{"formula": "Ta4BN", "sg": "I-4m2", "xc": "PBEsol", "average DOS within approximately ±0.2 eV of the Fermi level [states/eV per atom]": 0.689, "isotropic shear modulus μ (Hill approximation) [GPa]": 58.93, "VRH-averaged elastic modulus E [GPa]": 162.3, "C11 [GPa]": 374.6, "C12 [GPa]": 205.4, "C13 [GPa]": 180.3}
{"formula": "intermetallic Pd2PtAl", "sg": "P4/mmm, tetragonal", "xc": "r2SCAN+SOC", "average DOS within approximately ±0.2 eV of the Fermi level [states/eV per atom]": 0.516, "average electron speed at the Fermi level [10⁵ m/s]": 5.499}
{"formula": "Sr3AuN (strontium gold nitride)", "sg": "Pm-3m, cubic", "xc": "TM", "average DOS within approximately ±0.2 eV of the Fermi level [states/eV per atom]": 0.558}
{"formula": "TiZnGa", "sg": "P-6m2", "xc": "HSE06", "average DOS within approximately ±0.2 eV of the Fermi level [states/eV per atom]": 0.283, "average electron speed at the Fermi level [10⁵ m/s]": 5.006, "isotropic shear modulus μ (Hill approximation) [GPa]": 86.39, "VRH-averaged elastic modulus E [GPa]": 209.5, "C11 [GPa]": 240.8, "C12 [GPa]": 80.66}
{"formula": "intermetallic RhNi3", "sg": "I4/mmm, tetragonal", "xc": "AM05", "average DOS within approximately ±0.2 eV of the Fermi level [states/eV per atom]": 1.451, "average electron speed at the Fermi level [10⁵ m/s]": 2.358, "electron spin polarization in an energy window around E_F [%]": -34.94, "highest spin magnetic moment among all atomic sites [Bohr magnetons]": 0.693}
{"formula": "intermetallic MgScCu4", "sg": "F-43m, cubic", "case": "+2% strain along [111], no Poisson relaxation", "xc": "WC", "average DOS within approximately ±0.2 eV of the Fermi level [states/eV per atom]": 0.534}
{"formula": "ordered YHf0.5Ti1.5Ir2", "sg": "C222, orthorhombic", "case": "-1.6% uniaxial strain parallel to [100]", "xc": "r2SCAN+SOC", "average DOS within approximately ±0.2 eV of the Fermi level [states/eV per atom]": 0.915, "ΔE vs. the undeformed cell [meV per atom]": 2.479, "stress along the uniaxial loading direction (positive for tension) [GPa]": -2.229}
{"formula": "ordered CaZn0.5Cd1.5GaAl", "sg": "C2, monoclinic", "case": "[001], [010] shear strain component = +1.5%", "xc": "LDA", "average DOS within approximately ±0.2 eV of the Fermi level [states/eV per atom]": 0.343}